Calculated properties

Task: estimate the DFT-PBEsol result for RaInO<sub>6</sub>I [P312].
Answer: static dielectric constant 10.1